DFT results

Within MACE-MPA-0 (machine-learned potential), RhIrNi₂Al₄ (space group Pmm2) (remark: without LO-TO splitting) is found to have a maximum zone-center phonon frequency (no LO-TO splitting) of 343 cm^-1.